Calculated properties

compound; case; functional; remark; frozen-geometry +1 → 0 transition level above the valence-band top of monolayer MoS₂ [eV]; lattice relaxation energy following the vertical +1 → 0 transition [eV]; frozen-geometry 0 → +1 transition level above the valence-band top of monolayer MoS₂ [eV]; lattice relaxation energy following the vertical 0 → +1 transition [eV]; offset ΔQ of the potential energy minima in the configuration coordinate diagram, +1/0 [amu^½ Å]
a Mo vacancy near the interface of amorphous SiO2 on monolayer MoS2; 3.1 Å into the monolayer MoS2 from interface 2, at a site bonded to 6 S; HSE06+D3(BJ); "one site in one model; includes a wider rearrangement of the stack; the carrier is trapped on other atoms nearby; not converged with the cell's size; this method missed its lab check"; 0.52; 0.27; -0.01; 0.26; 3.1